Calculated properties

| compound | symmetry | method | remark | mixing energy relative to NaLuO2 and NaLuS2 in the I41/amd structure [meV/atom] |
|---|---|---|---|---|
| monoclinic Na2Lu2SO3 | No. 5 | hybrid DFT (HSE06) | doubtful: the cell's symmetry or starting geometry may have kept it from a lower structure | 166.3 |